r2SCAN+rVV10 run on Si(111):H, one H on each top Si atom, after substituting Br for 0.9 H per nm², reaction H(surface) + HBr(g) → Br(surface) + H2(g), 1.15 nm² cell (remark: this method missed its lab check on metals) finished: average reaction energy from zero to this coverage = -0.96 eV
r2SCAN+rVV10 run on clean Al(111) surface after uptake of 3.6 O atoms/nm², reaction O(g) → O(surface), 0.83 nm² cell (remark: this method missed its lab check) finished: average reaction energy from zero to this coverage = -7.62 eV